First-principles data

FeSr2Ge2O7 [P-421m, tetragonal] by PBE+U => formation energy -2.54 eV per atom